Simulation summary

| compound | case | theory | lowest optical-branch frequency at the BZ center (negative for an imaginary mode) [cm-1] |
|---|---|---|---|
| 2H-WS2 | -2.25% uniaxial strain along [11-20] | r2SCAN+D3(BJ) | 25.60 |